{"formula": "CuFeO₂", "sg": "#110", "xc": "r2SCAN+U", "lead of the lowest order, collinear or not, over parallel spins [meV per magnetic atom]": 188}